First-principles data

formula, symmetry, theory, ab-plane hole mass [m0], m_h* along c [m0]
LuZn₃As₃, P6₃/mmc, DFT (r2SCAN), 0.31, 0.73